[r2SCAN] octasulfur monoxide (#29): calculated energy gap = 2.59 eV
[r2SCAN+rVV10] Y2GaSi (yttrium gallium silicide) (#11): volume = 22.6 Å³/atom
[a hydrogen-like model (on r2SCAN's band mass)] ordered In0.5Ga0.5N (#122), Zr_In center (remark: a hydrogen-like estimate): donor level below the CBM (HSE06) = 0.01 eV, HSE06 energy separation between the deepest defect level and the nearest band edge = 0.01 eV
[r2SCAN] AgNiF3 (silver nickel fluoride) (#63): formation energy per atom = -1.83 eV atom⁻¹
[the study of adsorption in HSE06 (starting from r2SCAN's structures)] AgPSe (#62), (100) facet: ΔE_H* (HSE06) = 0.73 eV
[HSE06] SrFeSbO5 (C2/c): calculated minimum vertical gap between the valence and conduction bands = 3.98 eV
[r2SCAN+rVV10] tantalum triselenide (#11), (10-2) facet: WF = 5.33 eV
[r2SCAN+rVV10] CsSc(SeO3)2 (#173): shear modulus G = 25 GPa, Young's modulus of elasticity = 62 GPa
[r2SCAN] Au8Zn2Sb (R-3c), (10-14) surface: surface energy = 0.65 J m-2
[r2SCAN] Rb3Au3As2 (rubidium gold arsenide) (#166): magnetic moment per atom = 0.00 μ_B/atom
[r2SCAN] LiIn5S8 (lithium indium sulfide) (#216): formation energy per atom = -0.88 eV atom⁻¹
[RPBE] Sr-Au-Zn compound SrAu9Zn2 (#141), (110) facet: energy of hydrogen adsorption with the revised Perdew–Burke–Ernzerhof (RPBE) functional = -0.026 eV, adsorption energy of CO calculated with the RPBE functional = -0.29 eV, RPBE adsorption energy difference ΔE_H − ΔE_CO = 0.27 eV